Simulation summary

SiF3–CH3 + H3O⁺(aq) (Si–C acid hydrolysis, low-k OSG cluster model), associative attack at 1 molar etchant, with 2 more water molecules included explicitly
functional: LC-ωPBE-D3(BJ)/SMD//B3LYP-D4
remark: this method missed its lab check; in ωB97M-V/SMD it lies below a neighboring minimum, so is no barrier from that side; probably too high, as the hydronium must stay beside the bond
Gibbs energy of the first transition state relative to the separated reactants (Si-O forms, 25 °C): 65.9 kJ/mol

aqueous cleavage of the Si-O bond of SiH-O at a corner of the cage Si4O6, whose other corners bear H (a cluster model of hydrogen silsesquioxane) by OH⁻, associative attack at 1 molar etchant, with 3 more water molecules included explicitly
functional: ωB97M-V/SMD//B3LYP-D4
remark: this method missed its lab check; no saddle was found, so a constrained structure stands in for it
Gibbs energy of the first transition state relative to the separated reactants (Si-O forms, 25 °C): 43.5 kJ/mol

aqueous oxidation of the Si-C bond of SiF3-CH3 (a cluster model of a low-k organosilicate) by HO2⁻, stepwise oxidation mechanism, 3 additional explicit waters, etchant concentration 1 mol/L
functional: PBE0-D3(BJ)/SMD//B3LYP-D4
remark: this method missed its lab check; no saddle was found, so a constrained structure stands in for it; in ωB97M-V/SMD it lies below a neighboring minimum, so is no barrier from that side; a structure keeps a stray imaginary mode
Gibbs energy of the first transition state relative to the separated reactants (Si-O forms, 25 °C): 23.6 kJ/mol

the aqueous cleavage of the Sn-O bond of Sn(OH)2F-OSn(OH)3 (a cluster model of SnO2) by HF with H3O⁺, 3 further explicit waters, etchant at 1 mol/L, its parts already together, a path on which the metal first binds the new group
functional: LC-ωPBE-D3(BJ)/SMD//B3LYP-D4
remark: this method missed its lab check; the vibrations don't confirm a saddle; includes the metal's uptake of water; the metal may hold too few waters; forms with a further bridge, which can be much lower, were left out
Gibbs energy of the first transition state relative to the separated reactants (Sn-F forms and 2 H transfers, 25 °C): -86.6 kJ/mol

the aqueous cleavage of the Si-O bond of SiF3-OSi(OH)F2 (a cluster model of SiO2) by H3PO4, 3 further explicit waters, etchant at 1 mol/L, associative path
functional: r²SCAN-D4/SMD//B3LYP-D4
remark: this method missed its lab check; the vibrations don't confirm a saddle
Gibbs energy of the first transition state relative to the separated reactants (Si-O forms and H transfer, 25 °C): 18.2 kJ/mol

Si-Si oxidation in the Si(OH)F2-SiH3 silicon cluster model by H2O2(aq), stepwise oxidation mechanism, 3 additional explicit waters, etchant concentration 1 mol/L
functional: LC-ωPBE-D3(BJ)/SMD//B3LYP-D4
remark: this method missed its lab check; in ωB97M-V/SMD it lies below a neighboring minimum, so is no barrier from that side
Gibbs energy of the first transition state relative to the separated reactants (Si-O forms and H transfer, 25 °C): 44.6 kJ/mol

F⁻-mediated splitting of Ge(OH)F2-OGe(OH)3 (GeO2 model cluster) at its Ge–O bond under aqueous conditions, associative attack at 1 molar etchant, with 3 more water molecules included explicitly
functional: ωB97M-V/C-PCM//B3LYP-D4
remark: this method missed its lab check; in ωB97M-V/SMD it lies below a neighboring minimum, so is no barrier from that side
Gibbs energy of the first transition state relative to the separated reactants (Ge-F forms, 25 °C): -11.5 kJ/mol

aqueous reaction SiF3-N(SiH3)2 + OH⁻ (Si–N scission, SiN_x cluster model), associative attack at 1 molar etchant, with 3 more water molecules included explicitly
functional: r²SCAN-D4/SMD//B3LYP-D4
remark: this method missed its lab check; no saddle was found, so a constrained structure stands in for it; in ωB97M-V/SMD it lies below a neighboring minimum, so is no barrier from that side
Gibbs energy of the first transition state relative to the separated reactants (Si-O forms and H transfer, 25 °C): 30.8 kJ/mol

reaction of the F⁻ anion with the silicon nitride model compound SiF3-N(SiH3)2 to break the Si–N bond under aqueous conditions, associative attack at 1 molar etchant, with 3 more water molecules included explicitly
functional: ωB97M-V/SMD//B3LYP-D4
remark: this method missed its lab check; no saddle was found, so a constrained structure stands in for it; in ωB97M-V/SMD it lies below a neighboring minimum, so is no barrier from that side
Gibbs energy of the first transition state relative to the separated reactants (Si-F forms, 25 °C): 32.2 kJ/mol

aqueous H2O2/H3O⁺ oxidation of the Ge-Si bond in the SiGe model cluster Ge(SiH3)(OH)2-SiH3, stepwise oxidation by 1 molar preassociated etchant with 3 added explicit waters
functional: LC-ωPBE-D3(BJ)/SMD//B3LYP-D4
remark: this method missed its lab check; in ωB97M-V/SMD it lies below a neighboring minimum, so is no barrier from that side
Gibbs energy of the first transition state relative to the separated reactants (Si-O forms and 2 H transfers, 25 °C): 72.5 kJ/mol

H2SO4 attack on an In(OH)2(H2O)-AsH2 cluster representing InAs with In–As bond rupture in aqueous medium, 1 M pre-complexed etchant, +3 explicit H2O, new metal-ligand bond forms first
functional: ωB97M-V/SMD//B3LYP-D4
remark: this method missed its lab check; a structure keeps a stray imaginary mode; includes the metal's uptake of water; the metal may hold too few waters
Gibbs energy of the first transition state relative to the separated reactants (In-O forms, 25 °C): -57.4 kJ/mol

cleavage of the Si–N bond of the silicon nitride cluster model Si(NHSiH3)3-NH2 by H2SO4 in aqueous solution, 3 extra explicit H2O, [preassociated etchant] = 1 M, associative mechanism
functional: LC-ωPBE-D3(BJ)/SMD//B3LYP-D4
remark: this method missed its lab check; in ωB97M-V/SMD it lies below a neighboring minimum, so is no barrier from that side
Gibbs energy of the first transition state relative to the separated reactants (Si-O forms and H transfer, 25 °C): -10.7 kJ/mol